Task: estimate the HSE06 ΔSCF on r2SCAN+rVV10 geometries result for a C atom (in a molecule with no bond to the surface; bonded to 3 H and N) of intact adsorbed MeNHNH2 on (101) surface of α-cristobalite SiO2 with a single-silanol density of 4.9 nm⁻² (coverage 0.61 × 10¹⁴ cm⁻²) (remark: its lab check passed, but had no case like this).
Answer: binding energy Eb of the carbon 1s level with respect to the vacuum level of the surface without adsorbates (calibrated to one measured line) 291.92 eV